Compound  Space group  Case  Functional  Remark  Result
B2 TiOs  Pm3̄m  -  DFT-PBEsol  doubtful  mean magnitude of the group velocity on the Fermi surface 6.886 10⁵ m/s
AgMo  P4/nmm  -  MS2  doubtful  mean magnitude of the group velocity on the Fermi surface 4.278 10⁵ m/s
divanadium carbide  P3̄m1  -  WC  doubtful  mean magnitude of the group velocity on the Fermi surface 2.011 10⁵ m/s
hcp rhenium  -  (101̄0) biaxial strain, ε = +1.5%  LDA+SOC  doubtful  mean magnitude of the group velocity on the Fermi surface 4.908 10⁵ m/s
L12 YIn₃  -  -4.5% (001) biaxial strain, out-of-plane dimension fixed  DFT-r2SCAN  doubtful  mean magnitude of the group velocity on the Fermi surface 6.882 10⁵ m/s
B2 IrAl  Pm3̄m  -  DFT-r2SCAN  -  mean magnitude of the group velocity on the Fermi surface 4.197 10⁵ m/s
AgAl  P3̄m1  -  DFT-PBEsol  -  mean magnitude of the group velocity on the Fermi surface 8.566 10⁵ m/s; shear modulus (VRH average) 26.90 GPa; isotropic Young's modulus in the Voigt–Reuss–Hill (VRH) scheme 74.12 GPa; C11 137.0 GPa; C12 80.38 GPa; C13 76.03 GPa
nickeline (nickel arsenide)  P6₃/mmc  (0001) biaxial strain, ε = -2%  DFT-r2SCAN  doubtful  mean magnitude of the group velocity on the Fermi surface 6.126 10⁵ m/s